According to rev-vdW-DF2, the band of the Hf-O stretch of OH bonded to Hf (mixed with the bend of OH bonded to Hf; the 2nd highest in wavenumber of 3 such; one mode per cell) at the reacting site before the step Hf-O-H* + SiCl4 → Hf-O-SiCl3* + HCl (earlier: HfCl4 binds at O-H and loses Cl as HCl, then H2O replaces the grafted group's Cl with OH, releasing HCl (three times)) on α-cristobalite SiO2(101) surface with 4.9 single silanol groups per nm² (cell area 1.6 nm²) (remark: such values missed their lab check in r2SCAN+rVV10; less sure, as it couples to atoms that were held) has a band position (harmonic approximation) of 609 cm⁻¹.